Calculated properties

r2SCAN+rVV10 predicts that the reaction HCl(g) → Cl(surface) + 1/2 H2(g) on initially bare Rh(100), after adsorbing 0.9 Cl per nm² (1.15 nm² cell) (remark: this method missed its lab check; its electronic state is in doubt) has an average ΔE of reaction over the coverage range from zero to the present coverage of -1.79 eV. HSE06//r2SCAN+rVV10 gives the reaction HF(g) → HF(surface, split or whole) on initially bare rutile SnO2(110), after adsorbing 3.1 HF per nm² (1.29 nm² cell) (remark: not checked against measurements; sensitive to the slab's thickness) an average ΔE of reaction over the coverage range from zero to the present coverage of -1.90 eV and an average ΔE of reaction over the coverage range from 2.3 per nm² to the present coverage of -1.63 eV. RPBE//r2SCAN+rVV10 gives the reaction F(g) → F(surface) on initially bare Si(111), with adatoms and rest atoms (2×2), after adsorbing 1.3 F per nm² (1.53 nm² cell) (remark: r2SCAN+rVV10 missed its lab check on metals) an average ΔE of reaction over the coverage range from zero to the present coverage of -5.34 eV. HSE06//r2SCAN+rVV10 gives the reaction HF(g) → HF(surface, split or whole) on (0001) surface of GaN, three quarters of its topmost gallium atoms capped by OH and the remainder by H2O, following adsorption of 3.8 HF per square nanometer (1.05 nm² surface cell) (remark: not checked against measurements; a rebuilt layer, which a real surface needn't reach; the polar slab has an unscreened field; the starting surface has a lower form) an average ΔE of reaction over the coverage range from zero to the present coverage of -1.39 eV and an average ΔE of reaction over the coverage range from 1.9 per nm² to the present coverage of -1.17 eV. RPBE//r2SCAN+rVV10 predicts that the reaction O(g) → O(surface) on 4H-SiC(000-1) with one H on each top C atom, after adsorbing 12.2 O per nm² (0.98 nm² surface cell) (remark: r2SCAN+rVV10 missed its lab check on metals; a rebuilt layer, which a real surface needn't reach; on the hexagonally stacked one of this polytype's two terraces) has an average ΔE of reaction over the coverage range from zero to the present coverage of -5.51 eV. r2SCAN+rVV10 predicts that the reaction O(surface) + Br2(g) → 2 Br(surface) + 1/2 O2(g) on (111) surface of cubic bixbyite Y2O3, initially clean, after substitution of 2 Br for each of 0.5 O atoms per nm² (1.94 nm² surface cell) (remark: not checked against measurements) has an average ΔE of reaction over the coverage range from zero to the present coverage of -2.62 eV. HSE06//r2SCAN+rVV10 gives the reaction 1/2 H2(g) → H(surface) on initially bare Si0.5Ge0.5(100)-p(2×2) with buckled dimers after adsorption of 13.1 H per nm² (1.23 nm² surface cell) (remark: r2SCAN+rVV10 missed its lab check on metals; a rebuilt layer, which a real surface needn't reach; one random arrangement of the alloy) an average ΔE of reaction over the coverage range from zero to the present coverage of -0.43 eV and an average ΔE of reaction over the coverage range from 9.8 per nm² to the present coverage of 0.03 eV. HSE06//r2SCAN+rVV10 predicts that the reaction I(g) → I(surface) on initially bare InP(110), after adsorbing 8.2 I per nm² (1.47 nm² cell) (remark: r2SCAN+rVV10 missed its lab check on metals; a rebuilt layer, which a real surface needn't reach) has an average ΔE of reaction over the coverage range from zero to the present coverage of -1.98 eV. RPBE//r2SCAN+rVV10 gives the reaction HF(g) → HF(surface, split or whole) on rearranged OH-bearing amorphous SiO2 surface at an adsorbed HF coverage of 2.8 nm⁻² (1.45 nm² surface cell) (remark: not checked against measurements; a rebuilt layer, which a real surface needn't reach; one patch of a glass that a learned potential made) an average ΔE of reaction over the coverage range from zero to the present coverage of -0.69 eV and an average ΔE of reaction over the coverage range from 1.4 per nm² to the present coverage of -0.58 eV. r2SCAN+rVV10 gives the reaction HCl(g) → Cl(surface) + 1/2 H2(g) on clean Pd(111) surface after uptake of 11.4 Cl atoms/nm² (0.79 nm² surface cell) (remark: this method missed its lab check; a rebuilt layer, which a real surface needn't reach; its electronic state is in doubt; r2SCAN+rVV10's magnetism here may be an artefact) an average ΔE of reaction over the coverage range from zero to the present coverage of -0.49 eV. rev-vdW-DF2//r2SCAN+rVV10 gives the reaction H2S(g) → S(surface) + H2(g) on initially bare Ir(100), after adsorbing 10.2 S per nm² (1.18 nm² cell) (remark: r2SCAN+rVV10 missed its lab check) an average ΔE of reaction over the coverage range from zero to the present coverage of -1.67 eV. RPBE//r2SCAN+rVV10 predicts that the reaction HF(g) → F(surface) + 1/2 H2(g) on C54-type TiSi2(001), clean and reconstructed, after F adsorption at 23.0 nm⁻² (1.57 nm² surface cell) (remark: not checked against measurements; a rebuilt layer, which a real surface needn't reach; r2SCAN+rVV10's magnetism here may be an artefact) has an average ΔE of reaction over the coverage range from zero to the present coverage of -1.02 eV. RPBE//r2SCAN+rVV10 gives the reaction HBr(g) → HBr(surface, split or whole) on HBr-covered hexagonal La2O3(0001) (0.8 HBr per nm², starting from the bare surface) (1.20 nm² surface cell) (remark: not checked against measurements) an average ΔE of reaction over the coverage range from zero to the present coverage of -1.22 eV. r2SCAN+rVV10 predicts that the reaction O(surface) + 1/2 S2(g) → S(surface) + 1/2 O2(g) on initially bare α-Al2O3(0001), after replacing 5.1 O per nm² by S (1.37 nm² cell) (remark: not checked against measurements; a rebuilt layer, which a real surface needn't reach) has an average ΔE of reaction over the coverage range from zero to the present coverage of 2.34 eV. RPBE//r2SCAN+rVV10 predicts that the reaction HF(g) → F(surface) + 1/2 H2(g) on clean Ag(111) surface after uptake of 27.8 F atoms/nm² (0.86 nm² surface cell) (remark: r2SCAN+rVV10 missed its lab check; a rebuilt layer, which a real surface needn't reach) has an average ΔE of reaction over the coverage range from zero to the present coverage of 0.82 eV. rev-vdW-DF2//r2SCAN+rVV10 predicts that the reaction HCl(g) → Cl(surface) + 1/2 H2(g) on clean Ta(110) surface after uptake of 13.0 Cl atoms/nm² (0.92 nm² surface cell) (remark: r2SCAN+rVV10 missed its lab check) has an average ΔE of reaction over the coverage range from zero to the present coverage of -1.75 eV. HSE06//r2SCAN+rVV10 gives the reaction HF(g) → HF(surface, split or whole) on hydroxylated, reconstructed SrO-terminated (001) surface of tetragonal SrTiO3, with OH bridging two Sr and lattice OH, after adsorbing 1.7 HF per nm² (1.21 nm² surface cell) (remark: not checked against measurements) an average ΔE of reaction over the coverage range from zero to the present coverage of -1.58 eV and an average ΔE of reaction over the coverage range from 0.8 per nm² to the present coverage of -1.63 eV. r2SCAN+rVV10 gives the reaction HBr(g) → HBr(surface, split or whole) on initially bare β-Si3N4(10-10), after adsorbing 2.3 HBr per nm² (1.32 nm² cell) (remark: not checked against measurements; a rebuilt layer, which a real surface needn't reach) an average ΔE of reaction over the coverage range from zero to the present coverage of -4.36 eV and an average ΔE of reaction over the coverage range from 1.5 per nm² to the present coverage of -4.44 eV. RPBE//r2SCAN+rVV10 predicts that the reaction H(surface) + HF(g) → F(surface) + H2(g) on mixed H/F-terminated Ge(111), made from the one-H-per-top-Ge-atom surface by replacing 2.4 H per nm² with F (1.25 nm² surface cell) (remark: r2SCAN+rVV10 missed its lab check on metals) has an average ΔE of reaction over the coverage range from zero to the present coverage of -0.32 eV and an average ΔE of reaction over the coverage range from 0.8 per nm² to the present coverage of -0.30 eV. r2SCAN+rVV10 predicts that the reaction HF(g) → F(surface) + 1/2 H2(g) on clean W(100) surface after uptake of 30.0 F atoms/nm² (0.80 nm² surface cell) (remark: this method missed its lab check; a rebuilt layer, which a real surface needn't reach; r2SCAN+rVV10's magnetism here may be an artefact) has an average ΔE of reaction over the coverage range from zero to the present coverage of -1.02 eV. rev-vdW-DF2//r2SCAN+rVV10 predicts that the reaction HCl(g) → Cl(surface) + 1/2 H2(g) on Cl/ZrN(100) with 14.3 Cl atoms nm⁻² adsorbed on the originally clean surface (0.84 nm² surface cell) (remark: not checked against measurements; a rebuilt layer, which a real surface needn't reach; its electronic state is in doubt; the slab may be too thin; this coverage is unstable against its neighbours, or a lower structure was missed) has an average ΔE of reaction over the coverage range from zero to the present coverage of -1.28 eV. RPBE//r2SCAN+rVV10 predicts that the reaction O(g) → O(surface) on O/RuAl(110) with 4.0 O atoms nm⁻² adsorbed on the originally clean surface (1.00 nm² surface cell) (remark: r2SCAN+rVV10 missed its lab check; a rebuilt layer, which a real surface needn't reach; r2SCAN+rVV10's magnetism here may be an artefact) has an average ΔE of reaction over the coverage range from zero to the present coverage of -6.06 eV. RPBE//r2SCAN+rVV10 predicts that the reaction 1/2 Br2(g) → Br(surface) on clean Al(100) surface after uptake of 12.6 Br atoms/nm² (1.27 nm² surface cell) (remark: r2SCAN+rVV10 missed its lab check; a rebuilt layer, which a real surface needn't reach) has an average ΔE of reaction over the coverage range from zero to the present coverage of -1.40 eV and an average ΔE of reaction over the coverage range from 9.4 per nm² to the present coverage of -1.09 eV. RPBE//r2SCAN+rVV10 gives the reaction N(g) → N(surface) on N-adsorbed NiSi(010) (7.1 atoms/nm² on the bare surface, Pnma setting with b shortest) (1.13 nm² surface cell) (remark: not checked against measurements; a rebuilt layer, which a real surface needn't reach; the starting surface has a lower form) an average ΔE of reaction over the coverage range from zero to the present coverage of -5.60 eV. r2SCAN+rVV10 gives the reaction H2S(g) → S(surface) + H2(g) on clean Cu(100) surface after uptake of 15.8 S atoms/nm² (1.01 nm² surface cell) (remark: this method missed its lab check; a rebuilt layer, which a real surface needn't reach) an average ΔE of reaction over the coverage range from zero to the present coverage of -0.91 eV. r2SCAN+rVV10 gives the reaction HF(g) → HF(surface, split or whole) on initially bare diamond(100), with symmetric dimers (2×1), after adsorbing 1.0 HF per nm² (1.01 nm² cell) (remark: this method missed its lab check on metals; r2SCAN+rVV10's magnetism here may be an artefact) an average ΔE of reaction over the coverage range from zero to the present coverage of -3.28 eV. RPBE//r2SCAN+rVV10 predicts that the reaction O(surface) + 2 HF(g) → 2 F(surface) + H2O(g) on F-modified monoclinic ZrO2(001) carrying 7.5 bridging F per nm², after each of 5.6 O per nm² was replaced by 2 F (1.07 nm² surface cell) (remark: not checked against measurements) has an average ΔE of reaction over the coverage range from zero to the present coverage of -0.89 eV and an average ΔE of reaction over the coverage range from 3.7 per nm² to the present coverage of -0.32 eV. rev-vdW-DF2//r2SCAN+rVV10 predicts that the reaction HF(g) → HF(surface, split or whole) on reconstructed fluorinated wurtzite ZnO(10-10) surface bearing F, after adsorption of 3.0 HF molecules per nm² (1.34 nm² surface cell) (remark: not checked against measurements; a rebuilt layer, which a real surface needn't reach) has an average ΔE of reaction over the coverage range from zero to the present coverage of -0.64 eV and an average ΔE of reaction over the coverage range from 1.5 per nm² to the present coverage of -0.62 eV. HSE06//r2SCAN+rVV10 predicts that the reaction HF(g) → HF(surface, split or whole) on initially bare m-WO3(001) after adsorption of 2.8 HF/nm² (1.08 nm² surface cell) (remark: not checked against measurements) has an average ΔE of reaction over the coverage range from zero to the present coverage of -0.59 eV and an average ΔE of reaction over the coverage range from 1.8 per nm² to the present coverage of -0.54 eV. RPBE//r2SCAN+rVV10 gives the reaction HF(g) → HF(surface, split or whole) on HF-treated amorphous HfO2 with 0.8 HF/nm² adsorbed on a surface that started with 6.7 OH/nm² (1.20 nm² surface cell) (remark: not checked against measurements; a rebuilt layer, which a real surface needn't reach; one patch of a glass that a learned potential made) an average ΔE of reaction over the coverage range from zero to the present coverage of -0.59 eV. rev-vdW-DF2//r2SCAN+rVV10 predicts that the reaction N(g) → N(surface) on clean Mo(211) surface after uptake of 12.4 N atoms/nm² (0.97 nm² surface cell) (remark: r2SCAN+rVV10 missed its lab check; a rebuilt layer, which a real surface needn't reach; r2SCAN+rVV10's magnetism here may be an artefact) has an average ΔE of reaction over the coverage range from zero to the present coverage of -6.66 eV. r2SCAN+rVV10 predicts that the reaction Br(g) → Br(surface) on initially bare Ru(10-10), after adsorbing 6.5 Br per nm² (0.92 nm² cell) (remark: this method missed its lab check; r2SCAN+rVV10's magnetism here may be an artefact) has an average ΔE of reaction over the coverage range from zero to the present coverage of -3.72 eV.